Computed values

DFT (r2SCAN) predicts that the (111) face of Ba6Sr2Pd (Fm-3m, no. 225) (slab thickness = 21.6 Å) has an E_surf of 0.28 J/m2. WC gives MgGa5 (R32, no. 155) (remark: doubtful) a density of states within about 0.4 eV of the Fermi energy of 0.348 states/eV per atom.